First-principles data

YAlN2 (space group P3m1), -1% biaxial strain in the (10-10) plane by r2SCAN meta-GGA -> frequency of the lowest Γ-point optical mode (negative values denote imaginary frequencies) 176.2 1/cm, lattice thermal conductivity (κ_xx + κ_yy + κ_zz)/3 at 300 K 20.53 W/m-K, phonon thermal conductivity κ_ph in the plane normal to c at 300 K 21.93 W/m-K, c-axis phonon thermal conductivity κ_ph at T = 300 K 17.74 W/m-K, average lattice thermal conductivity of the isotopically pure crystal at 300 K 20.54 W/m-K
NbRuP (space group F-43m) by PET-MAD-S 1.6 (machine-learned potential) -> frequency of the lowest Γ-point optical mode (negative values denote imaginary frequencies) 245.5 1/cm, lattice thermal conductivity (κ_xx + κ_yy + κ_zz)/3 at 300 K 24.33 W/m-K, average lattice thermal conductivity of the isotopically pure crystal at 300 K 25.39 W/m-K
Ni2B (space group C2/m) by DFT (PBEsol) -> frequency of the lowest Γ-point optical mode (negative values denote imaginary frequencies) 191.1 1/cm
TiTaAgAl (space group Pmmm) by HSE06 hybrid DFT -> frequency of the lowest Γ-point optical mode (negative values denote imaginary frequencies) 128.2 1/cm
NiB2 (space group P6_3/mmc) by r2SCAN meta-GGA -> frequency of the lowest Γ-point optical mode (negative values denote imaginary frequencies) 214.6 1/cm
delafossite AgGaO2 (space group R-3m), uniaxially strained by +2% along [11-20], zero transverse strain by DFT (PBEsol) -> frequency of the lowest Γ-point optical mode (negative values denote imaginary frequencies) 85.20 1/cm
Sb3Se2 (space group R-3m) by PET-OMAD-S (machine-learned potential) -> frequency of the lowest Γ-point optical mode (negative values denote imaginary frequencies) 57.68 1/cm
Sr2CdBi2 (space group Cmc21), on the lattice of Sr2MgBi2 by DFT (PBEsol) -> frequency of the lowest Γ-point optical mode (negative values denote imaginary frequencies) 39.10 1/cm